shorted metal-ferroelectric-metal structure of Pca2_1 Hf0.5Zr0.5O2(001) with Ti-terminated TiN(111) as top and bottom electrodes, 8 cation planes thick, ordered alloy, rock-salt TiN strained to fit the film, single domain, polarization counted from cubic fluorite, with Ge in place of all the outermost cations at its top interface, at the top electrode by PBEsol with a finer k-mesh on r2SCAN+rVV10 geometries (remark: the same calculation in r2SCAN+rVV10 missed its lab check; an interface reacted; includes any change in the interface's bonding) -> ΔΦ_B for electrons (P away from electrode − P toward electrode) 0.57 eV
shorted metal-ferroelectric-metal structure of Pca2_1 Hf0.5Zr0.5O2(001) with Ta-terminated TaN(111) as top and bottom electrodes, 8 cation planes thick, ordered alloy, rock-salt TaN strained to fit the film, abrupt single-domain model, polarization counted from cubic fluorite, with 1/2 O added and 1/2 H added for each outermost cation at its top interface, at the top electrode by TASK on r2SCAN+rVV10 geometries (remark: the same calculation in r2SCAN+rVV10 missed its lab check; an electrode reconstructed; includes any change in the interface's bonding) -> ΔΦ_B for electrons (P away from electrode − P toward electrode) -1.18 eV
short-circuited metal-insulator-metal stack (metal: Mo(110), insulator: wurtzite Al0.67Sc0.33N(0001)), 8 cation planes thick, ordered alloy with zigzag chains of the rarer cation, bcc Mo strained to fit the film, single domain, with Y in place of all the outermost cations at its top interface, at the top electrode by r2SCAN+rVV10 (remark: this method missed its lab check; an interface reacted; carriers spilled into the film in r2SCAN+rVV10, so barriers and fields reflect a pinned band edge, not the interface; includes any change in the interface's bonding) -> ΔΦ_B for electrons (P away from electrode − P toward electrode) -2.20 eV, λ_eff of the electrode/film interface -0.084 Å
short-circuited TiN(111)/wz-Al0.67Sc0.33N(0001)/TiN(111) heterostructure with each electrode terminated by its Ti plane, 8 cation planes thick, ordered alloy with zigzag chains of the rarer cation, rock-salt TiN strained to fit the film, single domain, with Al in place of the metal of the electrode's first plane at its top interface, at the top electrode by PBEsol with a finer k-mesh on r2SCAN+rVV10 geometries (remark: the same calculation in r2SCAN+rVV10 missed its lab check; the electrode is strained by up to 5.6%; an interface reacted; includes any change in the interface's bonding) -> ΔΦ_B for electrons (P away from electrode − P toward electrode) -0.96 eV